We ran DFT-LDA on a (010) slab of brookite titanium(IV) oxide (d_slab = 13.9 Å) and found that its E_vac − E_CBM is 5.99 eV. As measured, TiO2 (phase not stated) has an electron affinity of 4 eV. We ran PBE+D4 on an atomically thin sheet of alpha-gallium monotelluride (1L) (remark: doubtful: the k-mesh, or the interpolation on it, may be too coarse) and found that its E_vac − E_CBM is 3.21 eV.